Computed values

r2SCAN gives tetragonal WVSi2 (P4mm, no. 99) a resistivity from phonons at 300 K (in the basal plane) of 15.02 μΩ cm, a resistivity from phonons at 300 K (along c) of 78.79 μΩ cm, an electron-phonon coupling constant λ of 0.303 and an electrons' mean free path at 300 K of 8.306 nm.
PBEsol predicts that D019 Ti3In (P63/mmc, no. 194) has a resistivity from phonons at 300 K (in the basal plane) of 99.46 μΩ cm, a resistivity from phonons at 300 K (along c) of 43.45 μΩ cm, an electron-phonon coupling constant λ of 0.300 and an electrons' mean free path at 300 K of 3.932 nm.
PBEsol gives trigonal AgSb2 (P-3m1, no. 164) a resistivity from phonons at 300 K (in the basal plane) of 13.69 μΩ cm, a resistivity from phonons at 300 K (along c) of 15.37 μΩ cm, an electron-phonon coupling constant λ of 0.717 and an electrons' mean free path at 300 K of 7.544 nm.
PBEsol gives La2Ag3NiAl2 (P3m1) (on the lattice of La2Pd3NiAl2) a resistivity from phonons at 300 K (in the basal plane) of 33.68 μΩ cm, a resistivity from phonons at 300 K (along c) of 143.9 μΩ cm, an electron-phonon coupling constant λ of 0.742 and an electrons' mean free path at 300 K of 3.538 nm.
PBEsol predicts that trigonal Ag2LaAs2 (P-3m1, no. 164) (same cell size and shape as Mg2LaAs2) has a resistivity from phonons at 300 K (in the basal plane) of 28.04 μΩ cm, a resistivity from phonons at 300 K (along c) of 30.11 μΩ cm, an electron-phonon coupling constant λ of 0.388 and an electrons' mean free path at 300 K of 6.243 nm.
PBEsol gives tetragonal CaAgCu (P4/nmm, no. 129) (same cell size and shape as CaMgCu) a resistivity from phonons at 300 K (in the basal plane) of 7.490 μΩ cm, a resistivity from phonons at 300 K (along c) of 20.61 μΩ cm, an electron-phonon coupling constant λ of 0.161 and an electrons' mean free path at 300 K of 20.26 nm.
r2SCAN predicts that tetragonal SrCa4Mg (P4/mmm, no. 123) has a resistivity from phonons at 300 K (in the basal plane) of 14.50 μΩ cm, a resistivity from phonons at 300 K (along c) of 17.58 μΩ cm, an electron-phonon coupling constant λ of 0.207 and an electrons' mean free path at 300 K of 11.95 nm.
r2SCAN predicts that tetragonal CaMgGe2Al (I-4m2, no. 119) has a resistivity from phonons at 300 K (in the basal plane) of 80.19 μΩ cm, a resistivity from phonons at 300 K (along c) of 23.45 μΩ cm, an electron-phonon coupling constant λ of 0.814 and an electrons' mean free path at 300 K of 4.560 nm.
r2SCAN gives tetragonal CaMgAu2Si (I-4m2, no. 119) (same cell size and shape as CaMgAu2Al) a resistivity from phonons at 300 K (in the basal plane) of 32.77 μΩ cm, a resistivity from phonons at 300 K (along c) of 35.68 μΩ cm, an electron-phonon coupling constant λ of 0.759 and an electrons' mean free path at 300 K of 3.990 nm.
r2SCAN predicts that trigonal Ta3NbHf2C6 (P3m1, no. 156) (same cell size and shape as Ta3NbTi2C6) has a resistivity from phonons at 300 K (in the basal plane) of 19.07 μΩ cm, a resistivity from phonons at 300 K (along c) of 18.66 μΩ cm, an electron-phonon coupling constant λ of 0.597 and an electrons' mean free path at 300 K of 6.148 nm.
r2SCAN gives hexagonal Ti3RhAl3Sn2 (P-62m, no. 189) (remark: doubtful) a resistivity from phonons at 300 K (in the basal plane) of 259.6 μΩ cm, a resistivity from phonons at 300 K (along c) of 514.9 μΩ cm, an electron-phonon coupling constant λ of 3.124 and an electrons' mean free path at 300 K of 0.793 nm.
r2SCAN gives tetragonal Ca4CuZn (P4/mmm, no. 123) a resistivity from phonons at 300 K (in the basal plane) of 22.30 μΩ cm, a resistivity from phonons at 300 K (along c) of 15.85 μΩ cm, an electron-phonon coupling constant λ of 0.306 and an electrons' mean free path at 300 K of 8.930 nm.
PBEsol gives rhombohedral NbTa2C2 (R-3m, no. 166) (same cell size and shape as NbV2C2) a resistivity from phonons at 300 K (in the basal plane) of 13.37 μΩ cm, a resistivity from phonons at 300 K (along c) of 7.224 μΩ cm, an electron-phonon coupling constant λ of 0.349 and an electrons' mean free path at 300 K of 12.53 nm.
r2SCAN predicts that Mg3Ca (I4/mmm) has a resistivity from phonons at 300 K (in the basal plane) of 9.813 μΩ cm, a resistivity from phonons at 300 K (along c) of 13.46 μΩ cm, an electron-phonon coupling constant λ of 0.320 and an electrons' mean free path at 300 K of 11.69 nm.
PBEsol predicts that tetragonal Ti2MoSi (P42/mmc, no. 131) (remark: doubtful) has a resistivity from phonons at 300 K (in the basal plane) of 81.34 μΩ cm, a resistivity from phonons at 300 K (along c) of 81.49 μΩ cm, an electron-phonon coupling constant λ of 0.886 and an electrons' mean free path at 300 K of 1.398 nm.
r2SCAN predicts that tetragonal TiPtAl2 (P4/mmm, no. 123) has a resistivity from phonons at 300 K (in the basal plane) of 24.08 μΩ cm, a resistivity from phonons at 300 K (along c) of 18.72 μΩ cm, an electron-phonon coupling constant λ of 0.307 and an electrons' mean free path at 300 K of 13.95 nm.